Compound	System	Method	Remark	Result
ligand-exchange equilibrium [MoO(OH)₄]⁻ + HF ⇌ [MoOF(OH)₃]⁻ + H₂O in water	-	PBE0-D3(BJ)/SMD//B3LYP-D4 with no outer waters	not checked against measurements, and ωB97M-V/SMD's mean absolute error on binding constants is 8.1 log units	log10 of the equilibrium constant at 25 °C 8.0
single Ag atom on freestanding monolayer 1H-MoS₂ with a top-and-bottom S pair both substituted by O	-	rev-vdW-DF2 on r²SCAN+rVV10 geometries	not checked against measurements	barrier to pass through the sheet from where it lands 5.96 eV
(0001) surface of β-Si₃N₄ bearing 6.0 NH₂ and 6.0 NH per square nanometer	band of the torsion of NH2 bonded to N (mixed with the skeletal bend at Mo bonded to four F and two N; one mode per cell) at the reacting site after the step N-MoF5* + N2H4 → N-MoF4(NHNH2)* + HF (earlier: MoF6 binds at N-H and loses F as HF; one surface proton had also moved), 1.5 nm² cell	GGA-PBEsol	such values missed their lab check in r2SCAN+rVV10; the product may have lower forms; less sure, as it couples to atoms that were held	harmonic wavenumber 302 cm-1
amorphous ternary oxide containing indium and zinc in a mole ratio of 2 to 1	O atom (bonded to 3 In at 2.04 to 2.15 Å), defect-free, quenched sample 1	r²SCAN	such values missed their lab check; a learned potential made the glass	quadrupole coupling C_Q of ¹⁷O 4.59 MHz; field-gradient asymmetry η 0.49
amorphous In-Ga-Zn oxide (In:Ga:Zn = 1:3:2)	Zn atom (bonded to 4 O; 3.89 Å from the defect) at an O vacancy holding one H (charge -1; as H on metal; the missing O was bonded to 1 In, 1 Ga and 1 Zn; nearest metals Zn at 1.5 Å, Ga at 1.6 Å, In at 2.4 Å, Ga at 3.1 Å and Zn at 3.3 Å)	r²SCAN	such values missed their lab check; a learned potential made the glass; the structure isn't a minimum in HSE06; metals trap two of the electrons, and in HSE06 such forms are almost never as stable as charge +1	quadrupole coupling C_Q of ⁶⁷Zn 20.1 MHz; field-gradient asymmetry η 0.18
clean Si(100)-p(2×2) surface with asymmetric dimers	Cl atom (in Cl5Si2; bonded to Si; Cl-Si 2.09 Å) of reacted Si2Cl6 (split into Cl5Si2 (on Si) and Cl (on Si)), coverage 0.85 per nm²	HSE06 ΔSCF on r²SCAN+rVV10 geometries	not checked against measurements; other products may be lower	core-level Cl 2p3/2 binding-energy shift (relative to Cl bonded to Si in gaseous Si2Cl6) -1.29 eV
interstitial hydrogen in amorphous indium gallium oxide (In:Ga = 1:1)	charge -1, as a hydroxyl whose O is bonded to Ga at 1.94 Å, In at 2.09 Å, with the next O 1.54 Å from H	r²SCAN	a learned potential made the glass; this method's wavenumbers just missed their lab check	harmonic O-H stretch wavenumber 2937 cm-1; O-H bond length 1.002 Å; Bader charge of H 0.62 e
amorphous oxide with a metal composition of In:Ga:Zn = 3:1:1	In atom (neighbours O at 2.09, 2.16, 2.19 and 2.32 Å; nearest metal Zn at 3.16 Å; 2.14 Å from the defect) with the most spin in its sphere at an O vacancy (charge +1; the missing O was bonded to 1 In and 3 Zn; nearest metals In at 2.1 Å, Zn at 2.2 Å, Zn at 2.5 Å, Zn at 2.7 Å and Zn at 3.3 Å)	LAK on r²SCAN geometries	not checked against measurements; a learned potential made the glass; it may ionize in a larger cell; the isotropic part lacks core polarization; this form is never the stable one in HSE06	isotropic ¹¹⁵In hyperfine coupling 4065 MHz; principal ¹¹⁵In hyperfine value (smallest in size) 4005 MHz; principal ¹¹⁵In hyperfine value (middle in size) 4014 MHz; principal ¹¹⁵In hyperfine value (largest in size) 4175 MHz